First-principles data

r2SCAN gives Ta2NbN3S3 (P-1) a density of 6.07 g/cm³ and a cohesive energy of 6.20 eV/atom.
r2SCAN+rVV10 predicts that ordered K$_{0.5}$Na$_{0.5}$H (Fd$\bar{3}$m) has a density of 1.51 g/cm³ and a cohesive energy of 1.95 eV/atom.